Simulation summary

r2SCAN+rVV10 predicts that the orthorhombic Rh3SbTe2(021) surface in Cmcm, no. 63 (remark: perhaps lowered by a distortion) has a surface energy per unit area of 0.80 J/m^2. r²SCAN gives the (10-2) surface of Os2GeSi in P21 a surface energy per unit area of 2.04 J/m^2. r²SCAN gives the orthorhombic LaSmAl2O6(010) surface in Pmn2_1, no. 31 a surface energy per unit area of 1.65 J/m^2. r²SCAN predicts that the (021) surface of Al5Ge in Cmmm has a surface energy per unit area of 0.83 J/m^2. r²SCAN gives the (11-23) surface of Ta2MnAl3 in R-3m a surface energy per unit area of 2.23 J/m^2. r2SCAN+rVV10 gives the hexagonal ZnSi2CN2(21-30) surface in P6_3mc, no. 186 a surface energy per unit area of 2.66 J/m^2. r²SCAN gives the orthorhombic HfTi2N2(010) surface in Immm, no. 71 a surface energy per unit area of 1.94 J/m^2. r2SCAN+rVV10 gives the monoclinic Cd8Sb2Te5(111) surface in C2/c, no. 15 (remark: may be polar) a surface energy per unit area of 0.43 J/m^2.